Calculated properties

InNi2Sb in No. 31, (100) facet, 3.8 Å thick film / PET-OMat-S (machine-learned potential) / surface energy γ 0.8 J/m²
In6Se5S in No. 8 / PET-OMat-S+D3(BJ) (machine-learned potential) / incompressibility 28 GPa